Computed values

formula & space group & method & remark & ballistic conductance per unit area across the (111) plane [×10¹⁵ S/m²] & average Sharvin conductance per unit area over all plane orientations [×10¹⁵ S/m²] \\
\hline
Pt3Ge2 & Cmcm & r2SCAN + SOC & not checked against measurements; the lattice has imaginary phonons at 295 K in one or more functionals & 0.639 & 0.541 \\